First-principles data

HSE predicts that Sn2Ge5Se3Te4 in P1, triclinic has a computed gap between filled and empty levels of 0.199 eV and a computed widest gap near the Fermi level of 0.208 eV.
GGA-PBEsol predicts that a neutral Sb vacancy defect in SrZnSbF in P4/nmm, tetragonal (32-atom cell) has a computed gap between filled and empty levels of 0.000 eV.
HSE gives Pd replacing In in delafossite copper indium oxide (1 in 7) a computed gap between filled and empty levels of 1.155 eV, a net spin moment of the cell of 1 μB and a largest spin moment on one atom of 0.612 μB.
BLYP gives AgHg2AlTe4 in I-42m a computed gap between filled and empty levels of 0.016 eV.
r2SCAN0 gives W replacing Hg in cinnabar (mercury(II) sulfide) (1 in 12) a computed gap between filled and empty levels of 0.000 eV, a net spin moment of the cell of 2 μB and a largest spin moment on one atom of 1.781 μB.
RS-DDH predicts that C replacing N (next to 2 Ge and 2 Si) in SnGe2Si3N8 in Imm2, orthorhombic (1 in 16) has a computed gap between filled and empty levels of 0.000 eV.
HSE predicts that a neutral Zr vacancy defect (site 1 of 2) in ZrPdAs in P6_3/mmc, hexagonal (36-atom cell) has a computed gap between filled and empty levels of 0.000 eV.
MS0 gives Sn replacing In (site 2 of 3) in In5GaSb6 in P1, triclinic (1 in 15) a computed gap between filled and empty levels of 0.000 eV.
HSE gives Sr2As in I4/mmm, tetragonal a computed gap between filled and empty levels of 0.148 eV.
HSE gives P replacing S (site 1 of 7) in Mg2Zn6S7Se in Pm, monoclinic (1 in 14) a computed gap between filled and empty levels of 0.000 eV.
HSE predicts that Bi replacing Cd in copper cadmium tin sulphide (Cu2CdSnS4) in Pmn2_1, orthorhombic (1 in 4) has a computed gap between filled and empty levels of 0.000 eV.
vdW-DF-C09 gives Fe replacing Cr in BaCrS2 in P4/nmm, tetragonal (1 in 8) a computed gap between filled and empty levels of 0.000 eV.
rev-vdW-DF2 gives Cu2HgSnTe4 in I-42m a computed gap between filled and empty levels of 0.000 eV.
DFT-LDA predicts that In2Ga3AsSb4 in Cm, monoclinic has a computed gap between filled and empty levels of 0.000 eV.
DFT-LDA gives Ga2B3P5 in Imm2, orthorhombic a computed gap between filled and empty levels of 0.122 eV.
HSE predicts that a neutral vanadium self-interstitial in PbVAsO6 in P312, trigonal (27-atom cell) has a computed gap between filled and empty levels of 2.135 eV, a net spin moment of the cell of 5 μB and a largest spin moment on one atom of 1.845 μB.